First-principles data

crystal	symmetry	case	theory	remark	result
rhombohedral ordered Cd$_{0.8}$Hg$_{0.2}$S$_{0.2}$Se$_{0.8}$	R3m, no. 160	at 6 GPa	PBE	-	calculated energy gap 0.42 eV
TlAg2PS4	I-42m	-	PBE	-	E$_{f}$ -0.27 eV atom⁻¹
tetragonal ordered GeS$_{0.5}$Se$_{0.5}$	P4/mmm, no. 123	-	PET-OMAD-S (machine-learned potential)	-	lowest zone-centre optic mode frequency (negative when imaginary) -117.5 cm^-1
CuHg4As3	P-6m2	-	PBE+D3(BJ)	doubtful: it includes the strain energy of another functional's geometry	E$_{f}$ 0.28 eV atom⁻¹
monoclinic Ta$_{2}$Ru$_{2}$IrCo$_{3}$	C2/m, no. 12	-	PBE	-	DOS near E$_{F}$ (about ±0.2 eV) 0.958 states/eV per atom
cubic Fe$_{3}$AlH	Pm$\bar{3}$m, no. 221	in the ferromagnetic phase	revPBE	-	magnetic moment per atom 1.21 μ_B/atom
monoclinic ordered Mg$_{0.375}$Zn$_{0.625}$O	Pm, no. 6	Pm chemical order, 54% hetero-pairs	SevenNet-l3i5 (machine-learned potential)	-	total energy minus that of the Pm configuration in which 46% of pairs are unlike 0.682 meV/atom
monoclinic NiPdSi$_{2}$	P2$_{1}$/m, no. 11	-	PBE	-	average Si-site bond length (first coordination sphere) 2.469 Å
trigonal Ga$_{3}$PAs$_{2}$	P3m1, no. 156	-	PET-OMat-S (machine-learned potential)	-	stiffness matrix element C44 36.16 GPa; ν$_{H}$ 0.236; theoretical Vickers hardness (H$_{v}$, empirical model) 6.179 GPa; longitudinal acoustic velocity (polycrystalline average) 5.002 km s⁻¹; polycrystalline shear wave velocity 2.941 km s⁻¹; Θ$_{D}$ (elastic) 342.2 K
tetragonal YSc$_{2}$InN$_{4}$	I4/mmm, no. 139	+4.5% [110]/[001] shear strain	PBEsol	-	m$_{e}$* 0.30 m₀
B2 CaHg	-	-	PBE+D3	-	cell volume per atom 26.5 Å^3/atom
rhombohedral Sn$_{2}$BiTaO$_{6}$	R$\bar{3}$, no. 148	-	vdW-DF-cx	-	calculated smallest direct gap 2.054 eV
monoclinic Hg$_{2}$ZnTe$_{3}$	C2, no. 5	+1% equibiaxial strain in (100)	PBE0@PBE	-	calculated smallest direct gap 1.822 eV
rhombohedral K$_{4}$ZnAs$_{2}$	R$\bar{3}$m, no. 166	-	HSE06@PBE	-	calculated energy gap 1.39 eV
orthorhombic ordered Cd$_{0.8}$Zn$_{0.2}$Se	Imm2, no. 44	-	r2SCAN	-	hole effective mass (harmonic mean over directions) 0.246 m₀
tetragonal TiTaC$_{2}$	P4/mmm, no. 123	under uniaxial strain of +1% in the [100] direction	MACE-MPA-0 (machine-learned potential)	-	lowest zone-centre optic mode frequency (negative when imaginary) 188.4 cm^-1
tetragonal AuBi	P4/mmm, no. 123	-	PBE+D3(BJ)	-	cell volume per atom 23.2 Å^3/atom
monoclinic Cd$_{6}$TeS$_{3}$Se$_{2}$	Cm, no. 8	+1% equibiaxial strain in (001), other strain components zero	r2SCAN	doubtful	hole effective mass (harmonic mean over directions) 0.376 m₀
Sm2Ni2Cd	P4/mbm	-	PBE	-	E$_{f}$ -0.39 eV atom⁻¹
trigonal Zn$_{2}$SbI	P3m1, no. 156	-	PBE+D3	-	E$_{f}$ -0.22 eV atom⁻¹
tetragonal ordered PbZr$_{0.5}$Ti$_{0.5}$O$_{3}$	P4mm, no. 99	-	SevenNet-l3i5 (machine-learned potential)	-	cell volume per atom 14.4 Å^3/atom
BiInSe2Te	R3m	-	PET-MAD-S 1.6+D3(BJ) (machine-learned potential)	-	E$_{f}$ -0.46 eV atom⁻¹
TiC	P3m1	-	rSCAN	-	DOS near E$_{F}$ (about ±0.2 eV) 0.480 states/eV per atom
tetragonal KMn$_{4}$F$_{13}$	I$\bar{4}$, no. 82	-	PBE+U	-	cell volume per atom 13.0 Å^3/atom
EuCo12B6	R-3m	-	PBE+U	-	unit-cell parameter a 9.433 Å; c 7.447 Å
AlB2-type NbB2	P6/mmm	-	PET-OMat-S (machine-learned potential)	-	cell volume per atom 9.3 Å^3/atom
monoclinic ordered Zr$_{0.5}$Ti$_{0.5}$NbN$_{2}$	C2/m, no. 12	under uniaxial strain of +1% in the [100] direction	PBEsol	-	DOS near E$_{F}$ (about ±0.2 eV) 0.355 states/eV per atom
trigonal PbTiN$_{2}$	P3m1, no. 156	-	PBE+D3(BJ)	-	hole effective mass (harmonic mean over directions) 0.478 m₀
Bi$_{2}$Se$_{2}$Te	-	two-dimensional structure	PBE	-	IP 5.96 eV
trigonal Ag$_{3}$Bi$_{2}$PS$_{6}$	P$\bar{3}$m1, no. 164	-	MACE-MPA-0 (machine-learned potential)	-	cell volume per atom 21.1 Å^3/atom
orthorhombic calcium orthostannate (Ca$_{2}$SnO$_{4}$)	Pbam, no. 55	-1.5% strain along the [001] axis, no transverse cell relaxation	PBE	-	E$_{strain}$ 2.289 meV/atom; tension-positive uniaxial stress -3.700 GPa
rhombohedral ordered CuCl$_{0.5}$I$_{0.5}$	R$\bar{3}$m, no. 166	-	MACE-MPA-0 (machine-learned potential)	-	lowest zone-centre optic mode frequency (negative when imaginary) -82.87 cm^-1